First-principles data

Crystal; Symmetry; Case; Theory; Remark; Smallest-magnitude principal component of A(²⁷Al) [MHz]; Intermediate-magnitude principal value of the ²⁷Al hyperfine tensor [MHz]; ²⁷Al principal hyperfine constant Aii (largest in magnitude) [MHz]
w-aluminum nitride; -; (Y_Al–V_N) defect complex, charge 0, spin 1/2, about Cs symmetry, nucleus: Al with 3 N at 1.86 to 1.93 Å, 2.98 Å from the atom with the most spin, mean of 2 alike; HSE06 hybrid DFT; the isotropic part lacks core polarization; 20.8; 24.6; 41.4
α-aluminum oxide; R-3c, #167; (C_Al–Ga_Al) defect complex, charge +3, spin 1, about C1 symmetry, nucleus: Al with 6 O at 1.83 to 2.00 Å, 3.26 Å from the atom with the most spin; HSE06 hybrid DFT; the isotropic part lacks core polarization; -13.6; -15.1; -15.7